Computed values

amorphous InGaZnO4, O atom (of a hydroxyl; neighbours Ga at 1.96 Å (which has 4 O), Zn at 2.03 Å (4 O), In at 2.48 Å (5 O); H at 0.983 Å; 0.98 Å from the defect) at interstitial H (charge -1; as a hydroxyl; nearest metals Zn at 2.3 Å, Ga at 2.4 Å, Zn at 2.6 Å, Ga at 2.7 Å and Zn at 2.7 Å)
functional: LAK on r2SCAN geometries
remark: such values missed their lab check; a learned potential made the glass; the structure isn't a minimum in HSE06; it may ionize in a larger cell; metals trap two of the electrons, and in HSE06 such forms are almost never as stable as charge +1; includes a lasting rearrangement of the glass
quadrupole coupling C_Q of ¹⁷O: -5.41 MHz
field-gradient asymmetry η: 0.31